Task: estimate the hybrid DFT (HSE06) result for BAl3P3Sb in P3m1.
Answer: lowest Γ-point phonon frequency excluding acoustic modes (imaginary reported as negative) 56.48 cm-1

Q: What does DFT (r2SCAN) give for InGa5BP7 in R3m (on the lattice of InGa5BAs7)?
A: The lowest Γ-point phonon frequency excluding acoustic modes (imaginary reported as negative) is 42.68 cm-1.

Q: What does rev-vdW-DF2 give for CrSi₂ in Fddd, No. 70?
A: The lowest Γ-point phonon frequency excluding acoustic modes (imaginary reported as negative) is 179.8 cm-1.

Q: What does DFT (r2SCAN) give for IrRhCdPb in F-43m, No. 216 (fixed IrRhCdGa cell)?
A: The lowest Γ-point phonon frequency excluding acoustic modes (imaginary reported as negative) is 156.7 cm-1.